monoclinic Y2AuGa2 (#12)
functional: DFT (r2SCAN)
cell volume per atom: 22 A^3/atom

tetragonal La2RhIrB2N2 (#115)
functional: DFT (r2SCAN)
unscreened plasma frequency: 3.68 eV
r.m.s. Fermi speed: 6.28 ×10⁵ m/s
product of resistivity and mean free path: 24.1 ×10⁻¹⁶ Ω m²
lowest plasma frequency ωp: 3.49 eV
largest principal value of ωp: 3.77 eV
best-axis ρλ: 22.8 ×10⁻¹⁶ Ω m²

CoInCrS3 (P21/m)
functional: DFT (r2SCAN)
closest Co–S contact distance: 2.21 Å
closest Cr–S contact distance: 2.39 Å
closest In–S contact distance: 2.96 Å

tetragonal LaMgPd5P2 (#123)
functional: DFT (r2SCAN)
main component Vzz of the EFG tensor at La: -4.75 ×10²¹ V/m²
quadrupole asymmetry parameter for lanthanum: 0.00
magnitude of e²qQ/h at the La site: 23.7 MHz
highest NQR transition frequency for La: 5.07 MHz
main component Vzz of the EFG tensor at Mg: 0.10 ×10²¹ V/m²
quadrupole asymmetry parameter for magnesium: 0.00

Ca2WO5 (Pnma)
functional: DFT (r2SCAN)
cohesion energy calculated with SO coupling: 6.17 eV atom⁻¹

monoclinic Na5PuO6 (#12)
functional: r²SCAN+U
Pu magnetic moment: 1.27 μ_B

triclinic C24H42As2Br2Pd (#2)
functional: r²SCAN+rVV10
energy separation ΔE to the next valence band: 0.15 eV

monoclinic In4CrCl7 (#12)
functional: r²SCAN+U+rVV10
magnetization: 0.12 T
spin polarization ratio at the Fermi level: 5 %

rhombohedral V2GaC (#160)
functional: DFT (r2SCAN)
main component Vzz of the EFG tensor at Ga: -12.3 ×10²¹ V/m²
quadrupole asymmetry parameter for gallium: 0.00
magnitude of e²qQ/h at the Ga site: 50.7 MHz
highest NQR transition frequency for Ga: 25.4 MHz
main component Vzz of the EFG tensor at C: 0.22 ×10²¹ V/m²
quadrupole asymmetry parameter for carbon: 0.00

monoclinic Sc4PNS2 (#10)
functional: DFT (r2SCAN)
ħω_p (intraband, unscreened): 3.80 eV
smallest principal value of unscreened ħω_p: 3.42 eV
lowest plasmon frequency: 11.60 eV
fraction of incident sunlight absorbed by an opaque specimen: 59 %
VLT (10 nm film): 64 %
hyperbolic spectral bandwidth Δ(ħω): 0.00 eV

monoclinic NiSO4·H2O (#15)
functional: r²SCAN+U
ratio of bulk modulus to shear modulus: 2.02
longitudinal acoustic velocity: 5.82 km s⁻¹
speed of sound (transverse waves): 3.18 km s⁻¹
Debye-averaged speed of sound: 3.55 km s⁻¹
θ_Debye: 498 K
minimum lattice thermal conductivity: 1.5 W/(m·K)

hexagonal LaMn6As4 (#187)
functional: DFT (r2SCAN)
5d-projected electron count per La site in the occupied bands: 2.4
4f-projected electron count per La site in the occupied bands: 0.2
La 4f-band center vs. EF (occupied states): -2.05 eV
3d-projected electron count per Mn site in the occupied bands: 5.6
Mn 3d-band center vs. EF (occupied states): -3.24 eV
4s-projected electron count per As site in the occupied bands: 1.6

Ta4AlC2As (P-6m2)
functional: DFT (r2SCAN)
unscreened plasma frequency: 4.59 eV
r.m.s. Fermi speed: 5.97 ×10⁵ m/s
product of resistivity and mean free path: 15.1 ×10⁻¹⁶ Ω m²
lowest plasma frequency ωp: 2.19 eV
largest principal value of ωp: 5.40 eV
best-axis ρλ: 10.9 ×10⁻¹⁶ Ω m²

tetragonal CoNi6Pd (#123)
functional: DFT (r2SCAN)
ħω_p (intraband, unscreened): 6.39 eV
smallest principal value of unscreened ħω_p: 6.20 eV
plasmonic quality factor −ε1/ε2 at 633 nm: 0.78
fraction of incident sunlight absorbed by an opaque specimen: 26 %
VLT (10 nm film): 20 %
hyperbolic spectral bandwidth Δ(ħω): 0.00 eV

monoclinic Ce6N5 (#12)
functional: hybrid DFT (HSE06)
max abs(m) in Ce atomic spheres: 0.93 μ_B

monoclinic K2Na2Eu4Ta2O13 (#15)
functional: DFT (r2SCAN)
magnetic moment per atom: 1.0 μ_B/atom